Simulation summary

r2SCAN run on Ag6Al (R-3), (0001) surface, 11.6 Å film finished: E_vac − EF = 4.56 eV
HSE06 run on ordered Sn₀.₆Ge₀.₄ (C2) finished: N(E) within ~0.4 eV of EF = 0.051 states/eV per atom
PBEsol run on MnFe2 (Fmmm), (001) surface, 17.9 Å film finished: N(E) within ~0.2 eV of EF = 1.213 states/eV per atom, spin polarization around the Fermi energy = 35.98 %, largest on-site spin moment = 2.201 μ_B
HSE06 run on Y₃Au₂Zn, slab model of the (110) surface, ~13 Å thick, outermost Au replaced by Cu finished: N(E) within ~0.2 eV of EF = 0.585 states/eV per atom
r2SCAN run on TiCoAl₅ (P4/mmm), neutral point defect Va_Ti, 28 atoms per supercell finished: average outward movement of the atoms coordinating the defect site = -0.024 Å, maximum change in position of a host atom = 0.038 Å
mTASK run on KBOC (R3m), neutral point defect Va_B (3-fold site), 60 atoms per supercell finished: total spin moment per cell = 1 μ_B, largest on-site spin moment = 0.766 μ_B
r2SCAN run on In₃Au₃PdSn₂ (P3m1) finished: lattice parameter a = 4.566 Å, unit-cell parameter c = 11.63 Å
HSE06 run on ScFe4P2 (P42/mnm), (100) surface, 10.2 Å film (remark: doubtful) finished: E_vac − EF = 4.79 eV
HISS run on ordered Cd₀.₆Zn₀.₄Te (Cm) finished: conduction-band effective mass = 0.12 m₀
r2SCAN run on MgCd₆Te₇ (R3m), point defect Al_Cd (site 1 of 6), substitution level 1/18 finished: lattice parameter a = 4.631 Å, unit-cell parameter c = 79.00 Å, average bond length at the dopant site (4 nearest neighbors) = 2.697 Å, relative change in volume per atom = 0.003 %
PBEsol run on (100) MgZrRh surface (Pnma), film 11.1 angstroms in thickness finished: E_vac − EF = 3.78 eV
LDA run on ordered Si₀.₅Ge₀.₅ (P6̄m2), point defect As_Ge (site 1 of 3), substitution level 1/24 (remark: doubtful: it includes the strain energy of another functional's geometry) finished: ΔE_sub = 0.35 eV
BEEF-vdW run on (010) CsZnInP₂ surface (C2/m), film 6.2 angstroms in thickness (remark: doubtful: it includes the strain energy of another functional's geometry) finished: E_surf = 0.47 J/m2
r2SCAN+D4 run on ordered Sb₂S₀.₅Te₂.₅ (Cm), two-dimensional (2D) nanosheet, 1 ML (remark: doubtful) finished: IP = 5.02 eV
HSEsol run on Ba₂CuH₆ (I4/mmm) finished: computed electronic band gap = 0.00 eV
HSE06 run on ordered HgSe₀.₂Te₀.₈ (Cm), point defect Ag_Hg (site 5 of 5), substitution level 1/15 (remark: doubtful: it includes the strain energy of another functional's geometry) finished: ΔE_sub = 0.69 eV
PBEsol run on ZrIr₄Sn₆, slab model of the (001) surface, ~10 Å thick, indexed on the ordered crystal's axes finished: N(E) within ~0.2 eV of EF = 0.496 states/eV per atom
vdW-DF-cx run on (100) RbMnSe₂ surface (I4̄m2), film 5.9 angstroms in thickness finished: spin polarization around the Fermi energy = 12.06 %, largest on-site spin moment = 4.278 μ_B
r2SCAN run on SrLa₃Al₈ (P3m1), point defect Si_Al (site 1 of 4), substitution level 1/24 finished: ΔE_sub = 0.03 eV
PBEsol run on Hf₅Zr₂N₂ (C2/m) finished: volume = 17.7 Å^3/atom
BEEF-vdW run on NbW3C4 (Fmm2) (remark: doubtful: it includes the strain energy of another functional's geometry) finished: energy relative to the composition-weighted average of WC and NbC in their P6̄m2 forms = 3.911 meV atom⁻¹
PET-OMAD-S (machine-learned potential) run on InGa₅As₆ (P4̄m2), neutral point defect Va_Ga (site 2 of 3), relative to the pure elements, supercell of 24 atoms finished: E_f = 3.14 eV
BLYP+D3 run on Mg2CdHgSeTe3 (Pm) finished: conduction-band effective mass = 0.11 m₀
r2SCAN run on Pt3Au12Ag (P4/mmm) finished: lattice parameter a = 4.047 Å, unit-cell parameter c = 16.62 Å